{"formula": "SnHf2S6", "sg": "C2/m", "case": "isolated sheet, 1L", "xc": "DFT-PBEsol", "electron affinity [eV]": 5.53}
{"formula": "MnOF", "sg": "Pnma", "case": "isolated sheet, N = 2 layers", "xc": "PBE+U", "maximum atom-resolved spin moment [μB]": 3.853}